Calculated properties

[GAM] Ta2Pt9Ni in P4/mmm, neutral Ta-on-Pt antisite (site 1 of 4), 24-atom cell: electronic DOS in a window of about ±0.4 eV centered on the Fermi energy = 0.630 states/eV per atom, cell spin magnetic moment = 0.000 μB, maximum spin magnetic moment on a single atom = 0.000 μB
[HSE06 hybrid DFT] SnAg2Pd3 in C2/m, Pt_Pd center (next to 6 Ag, 4 Pd and 2 Sn), site fraction 1/18: electronic DOS in a window of about ±0.4 eV centered on the Fermi energy = 0.239 states/eV per atom
[r2SCAN+SOC] Al4PtCo3 in P4/mmm: electronic DOS in a window of about ±0.4 eV centered on the Fermi energy = 0.456 states/eV per atom
[MS0] α-Ta2C in P-3m1, Re substituting for Ta, 1 in 18: electronic DOS in a window of about ±0.4 eV centered on the Fermi energy = 0.299 states/eV per atom